Computed values

Compound; System; Method; Remark; Preferred charge state [e]
gold interstitial in hydrogenated silicon nitride glass (SiN:H), 20 at.% hydrogen; Fermi level at the middle of the band gap; DD-PBE0 on r²SCAN geometries; "not checked against measurements; the glass is a bond-switching model; no lower charge was tried; the guest binds to a flaw of the glass in some cells"; 1